Simulation summary

formula & space group & theory & enthalpy of formation [eV atom⁻¹] \\
\hline
tetragonal BaScAg$_{2}$Sb$_{4}$ (barium scandium silver antimonide) & P4mm & PET-OMAD-S (machine-learned potential) & -0.52 \\
In2GaAlN4 & P3m1 & PET-MAD-S 1.6 (machine-learned potential) & -0.54 \\